| Compound | Symmetry | System | Theory | Remark | Surface energy per unit area [J m⁻²] |
|---|---|---|---|---|---|
| Nb₄InTe₄Se₄ | F-43m | (001) surface plane, 11.0 Å film | hybrid DFT (HSE06) | doubtful: it includes the strain energy of another functional's geometry | 0.17 |
| Cs₂ZrCl₆ | Fm-3m | (110) surface plane, 14.6 Å film | DFT (PBEsol) | - | 0.08 |
| Ti₂GaC MAX phase | P6₃/mmc | (11-20) surface plane, 6.1 Å film | AM05 | doubtful: it includes the strain energy of another functional's geometry | 2.62 |
| GdOs₂Si₂ | I4/mmm | (100) surface plane, 6.2 Å film | PET-OMat-S (machine-learned potential) | - | 3.35 |
| CoCuInBi | Pmc2₁ | (010) surface plane, 5.5 Å film | PBEsol+SOC | - | 0.51 |
| Ti₅Mn₄Fe | P4/mmm | (101) surface plane, 11.5 Å film | DFT (PBEsol) | - | 2.73 |
| Mg₄Ga₂N | I4₁/amd | (110) surface plane, 7.5 Å film | mBEEF | doubtful: it includes the strain energy of another functional's geometry | 1.25 |
| Ba₂In₂O₅ | C2/m | (001) surface plane, 11.9 Å film | optB86b-vdW | doubtful: it includes the strain energy of another functional's geometry | 1.15 |